Computed values

Formula  System  Method  Remark  Core-level Ru 3d5/2 binding energy (from the Fermi level, calibrated to one measured line) [eV]  Core-level Ru 3d5/2 binding-energy shift (relative to the substrate's own line) [eV]  Initial-state part of the Ru 3d5/2 shift (relative to the substrate's own line) [eV]  Final-state (screening) part of the Ru 3d5/2 shift (relative to the substrate's own line) [eV]
bare Ru(0001)  surface Ru atom (bonded to H and 9 Ru; level with the adsorbate-free surface's top heavy atom; one of 3 alike) beside intact adsorbed Hf(OtBu)4, coverage 0.63 per nm²  r2SCAN ΔSCF on r2SCAN+rVV10 geometries  its lab check passed, but had no case like this  279.63  -0.37  -0.30  -0.07